## La3SiTe2 (Fddd, orthorhombic)
r2SCAN meta-GGA results
plasma energy in r2SCAN: 2.95 eV
resistivity at 300 K of a square wire 8 nm wide in r2SCAN: 54.6 μΩ cm
phonon-limited resistivity at 77 K by Ziman's formula in r2SCAN: 6.03 μΩ cm
Drude lifetime of the electrons at 300 K in r2SCAN: 16.4 fs
rise of the phonon-limited resistivity with temperature at 300 K: 0.356 % per K
ratio of the highest to the lowest resistivity by direction in r2SCAN: 1.08

## CaZrO3 (R3c)
r2SCAN meta-GGA results
largest coupling of a longitudinal thickness vibration: 7.9 %
largest longitudinal piezoelectric strain coefficient: 12.0 pC/N
largest longitudinal piezoelectric stress coefficient: 1.86 C/m²
largest transverse coefficient e31,f of a clamped film: 1.05 C/m²
largest longitudinal piezoelectric voltage coefficient: 53.9 mV m/N
largest harvesting figure e31,f²/ε: 5.2 GPa

## CdLiGe (P-6m2, hexagonal)
r2SCAN meta-GGA results
magnetic moment: 0.0 μB per atom

## La3BiS6 (R-3)
r2SCAN+rVV10 results
formation energy: -2.0 eV per atom